compound & symmetry & system & functional & density of states within about 0.2 eV of the Fermi level [states/eV per atom] \\
\hline
Ag4CuAl3 (110) & P2/m & slab thickness = 7.4 Å & LDA & 0.347 \\
SrCa2Zn2Si2 & R-3m & - & HSE06 & 0.234 \\